Computed values

flake-C13 adsorbed on Rh(111) (flake-C13: three fused rings of six bare carbon atoms, around one that they share) was studied in rev-vdW-DF2, where its net adsorbate charge (Bader partitioning of the electron density) equals -1.51 e, its adsorption-induced work function change at a coverage of one adsorbate per 1.57 nm² equals -0.01 eV and its highest unscaled harmonic adsorbate frequency ω_max equals 1306 cm-1.
Within PBE0-D3(BJ)//ωB97X-D3(BJ), the gas-phase dissociative ionization e⁻ + MgF(NH2) → Mg(NH2) + F⁺ + 2 e⁻ (remark: not checked against measurements) is found to have a thermochemical threshold at 0 K of 23.26 eV.